{"formula": "Y2ScInN4", "sg": "Pmmm", "xc": "r2SCAN", "electron effective mass m* [m0]": 0.26}
{"formula": "Cd5BeS3Te3", "sg": "Cm", "xc": "PBEsol", "electron effective mass m* [m0]": 0.11}